First-principles data

## RbK2Br3 (P1)
rev-vdW-DF2 results
remark: doubtful: it includes the strain energy of another functional's geometry
formation energy referenced to the R3m phases of RbBr and KBr: 4.164 meV per atom